DFT results

Q: What does HSE06 hybrid DFT give for Al2Cr2WO12 (P-1, #2)?
A: The computed band gap is 3.8 eV.

Q: What does HSE06 hybrid DFT give for In3P6N13 (R3m, #160)?
A: The computed band gap is 3.9 eV.